pristine α-Al$_2$O$_3$(0001), F atom (bonded to Al of the surface; 2.3 Å above the adsorbate-free surface's top heavy atom) of reacted WF6 (split into F4W (on Al and O) and 2 × F (on Al)), adsorbate coverage of 0.73 per nm²; r²SCAN+rVV10 (remark: other products may be lower); fluorine–aluminum bond distance to the surface 1.65 Å